Calculations on a neutral vacancy on the palladium sublattice in AgPdPt₂Mg₄ (R3̄m, rhombohedral) (32-atom cell, from the pure elements) with BEEF-vdW (remark: doubtful: it includes the strain energy of another functional's geometry) yield a defect formation enthalpy ΔH_f of 1.2 eV.
Calculations on a bismuth substitutional on sulfur (site 3 of 6) in Sb₃AsS₆ (P2₁/m, monoclinic) (1 in 24) with rVV10 yield a substitution energy E_sub of 1.4 eV.
With PBEsol+DMFT, we obtain for Mo2WAl (P4/mmm) a calculated energy gap of 0.0 eV.
Calculations on a lead substitutional on silver in AgIrSc₂ (P4/mmm, tetragonal) (1 in 8) with SOGGA yield an electronic density of states near the Fermi level (within about 0.4 eV) of 0.613 states/eV per atom.
With PBEsol, we obtain for Be substituting for Pt in fluorite-type PtSn2 (Fm-3m) (1 in 8) an electronic density of states near the Fermi level (within about 0.4 eV) of 0.375 states/eV per atom.
Calculations on the (110) surface of ScHfRhCo (F-43m) (4.5 Å film) with PBEsol yield a work function of 3.8 eV.
With LDA, we obtain for Ru₂Cr(001) surface (C2/m, monoclinic) (12.0 Å film) an electronic density of states near the Fermi level (within about 0.2 eV) of 1.177 states/eV per atom, a spin polarization near E_F of 4.82 % and a maximum site-projected spin moment of 1.534 μB.
With PET-OMAD-S (machine-learned potential), we obtain for MoNb₂Ta₃ (Cmmm, orthorhombic) a polycrystalline transverse sound velocity of 1.586 km/s and a Debye temperature from elastic constants of 207.5 K.
With PBEsol, we obtain for RhCoF₆(112̄0) surface (R3̄, rhombohedral) (7.4 Å film) an electronic density of states near the Fermi level (within about 0.2 eV) of 0.585 states/eV per atom, a spin polarization near E_F of -93.81 % and a maximum site-projected spin moment of 2.743 μB.
Calculations on a (110) film of Zn₄ScLa₅ (about 8 Å thick, with Cd for the outermost Zn) with PBEsol yield a work function of 3.4 eV.
With LDA, we obtain for Ni₂Co₇Ir(100) surface (C2/m, monoclinic) (12.5 Å film) a work function of 4.2 eV.
With r²SCAN, we obtain for a neutral vacancy on the titanium sublattice (site 3 of 4) in Nb₃Ti₅C₄ (Cm, monoclinic) (24-atom cell) a mean outward relaxation of the nearest neighbours around the defect of 0.037 Å and a maximum displacement of a host atom from its unrelaxed position of 0.094 Å.
With r²SCAN+rVV10, we obtain for a cobalt substitutional on titanium in titanium trisulphide (P2₁/m, monoclinic) (25% Co) a net spin magnetisation per cell of 1 μB and a maximum site-projected spin moment of 0.887 μB.
Calculations on Ga₂Rh₃Ca (P6/mmm, hexagonal) with r²SCAN yield a lattice parameter along the a axis of 5.594 Å and a lattice parameter c of 3.783 Å.
With HSE06, we obtain for Bi₃In₂Ca₂(100) surface (C2/m, monoclinic) (8.1 Å film) a calculated energy gap of 0.0 eV.
Calculations on BiAuPd₄Mg₂(112̄0) surface (R3̄m, rhombohedral) (11.3 Å film) with r²SCAN yield an electronic density of states near the Fermi level (within about 0.2 eV) of 0.432 states/eV per atom.
Calculations on Hf4TiV2N7 (R3m) with PBEsol (remark: not the ground state; doubtful) yield a lattice parameter along the a axis of 3.093 Å and a lattice parameter c of 52.17 Å.
Calculations on VSn2 (P6222) with r²SCAN+rVV10 yield an electronic density of states near the Fermi level (within about 0.4 eV) of 0.398 states/eV per atom, a spin polarization near E_F of -19.02 % and a maximum site-projected spin moment of 1.236 μB.
Calculations on SrAs(100) surface (Immm, orthorhombic) (13.7 Å film) with rev-vdW-DF2 (remark: doubtful: it includes the strain energy of another functional's geometry) yield an E_surf of 0.8 J m⁻².
With AM05, we obtain for Al₂GaRu₃ (Cmmm, orthorhombic) an electronic density of states near the Fermi level (within about 0.4 eV) of 0.771 states/eV per atom.
Calculations on CuSc₂Mg₂ (I4/mmm, tetragonal) with r²SCAN+rVV10 (remark: doubtful: the average over energy may be far from the value at the Fermi level itself, and can even change the other way) yield an electronic density of states near the Fermi level (within about 0.4 eV) of 0.755 states/eV per atom.
With rVV10, we obtain for In substituting for Hf (site 2 of 4) in Hf4SnS3Se7 (P3m1) (1 in 12) (remark: doubtful) a net spin magnetisation per cell of 0.222 μB and a maximum site-projected spin moment of 0.048 μB.
Calculations on ordered In₀.₂₅Ga₀.₇₅P₀.₇₅Sb₀.₂₅ (Pm, monoclinic) with PBEsol yield a calculated E_LUMO − E_HOMO of 0.000 eV.
Calculations on neutral sulfur on the palladium site in PdVS₂ (P6̄m2, hexagonal) (36-atom cell) with TASK yield an electronic density of states near the Fermi level (within about 0.4 eV) of 0.551 states/eV per atom.
With HISS, we obtain for C substituting for Al (4-fold site) in Ca2Al2O5 (Ima2) (1 in 8) a calculated widest band gap in the vicinity of the Fermi level of 3.455 eV, a calculated E_LUMO − E_HOMO of 3.455 eV, a net spin magnetisation per cell of 1 μB and a maximum site-projected spin moment of 0.263 μB.
With r²SCAN, we obtain for a hafnium substitutional on strontium in cubic double perovskite strontium aluminum tantalate (1 in 8) a lattice parameter along the a axis of 7.789 Å, a ⟨d⟩ from the doped site to its 12 NNs of 2.675 Å and a relative variation of the volume per atom of 0.061 %.
With PET-OMat-S (machine-learned potential), we obtain for Sr2TiPd3As4 (P-4m2) a formation energy of -0.8 eV atom⁻¹.
Calculations on Zn₂MgSSe₂(100) surface (I4̄m2, tetragonal) (7.9 Å film) with HSE06 yield a ⟨d_NN⟩ of 2.388 Å, a film thickness t from the outermost nuclear positions of 6.511 Å and a shortest interatomic contact of 2.297 Å.
Calculations on a hafnium substitutional on calcium (next to 3 Ir and 10 Sn) in Sn₄IrRuCa₂ (Amm2, orthorhombic) (1 in 8) with r²SCAN+SOC yield an electronic density of states near the Fermi level (within about 0.4 eV) of 0.423 states/eV per atom.
Calculations on InMg₂SrGe(100) surface (I4mm, tetragonal) (6.8 Å film) with r²SCAN yield an electronic density of states near the Fermi level (within about 0.2 eV) of 0.440 states/eV per atom.
Calculations on Al₂Hf₆N(111) surface (Fm3̄m, cubic) (5.0 Å film) with PBEsol yield an electronic density of states near the Fermi level (within about 0.2 eV) of 1.013 states/eV per atom.
With MACE-MPA-0 (machine-learned potential), we obtain for IrCo₅Cr₂ (I4/mmm, tetragonal) a volume of 12 Å3/atom.